{"compound": "Au3In", "space_group": "I4/mmm", "system": "(100) surface, 6.2 Å film", "method": "PET-OMAD-S (machine-learned potential)", "E_surf [J m⁻²]": 0.99}